DFT results

1. missing O atom with S added, near the boundary of amorphous Al$_2$O$_3$ on amorphous InGa$_3$Zn$_2$O$_8$, 0.7 angstroms inside the Al$_2$O$_3$ (amorphous) from interface 1: HISS (remark: one site in one model; a metastable level in HSE06; the passivant doesn't stay bonded at the defect; includes a wider rearrangement of the stack; an unsure charge correction; its depth differs with its charge; the same calculation in HSE06 missed its lab check) E(+6/+5) − E$_V$, with E$_V$ of amorphous InGa$_3$Zn$_2$O$_8$ 3.46 eV, E(+5/+4) − E$_V$, with E$_V$ of amorphous InGa$_3$Zn$_2$O$_8$ 1.80 eV
2. extra O atom at an interstitial site near the amorphous HfO$_2$/amorphous InGa$_3$Zn$_2$O$_8$ interface, 3.1 Å from interface 1 in a-HfO$_2$, coordinated by 1 Hf and 2 O in the +2 charge state and by 4 Hf in the -2 charge state: HISS (remark: one site in one model; the defect moves or rebonds away from this site; its depth differs with its charge; the same calculation in HSE06 missed its lab check) E(+2/+1) − E$_V$, with E$_V$ of amorphous InGa$_3$Zn$_2$O$_8$ 2.01 eV